monoclinic RuZr2Ge2 (C2/m, monoclinic) / r2SCAN / (ρλ)_max (worst transport axis): 32.7 ×10⁻¹⁶ Ω m²